Calculated properties

pristine (111) facet of Ag, ordered monolayer of the phosphonic acid C7H9O3P (R-PO(OH)2 → RPO3H* + ½ H2, R = benzyl), 3.47 molecules per nm², 1 per cell
functional: rev-vdW-DF2
remark: this kind of calculation missed its lab check
monolayer thickness d between the uppermost atoms of the uncoated substrate and of the molecules, neglecting H: 7.0 angstrom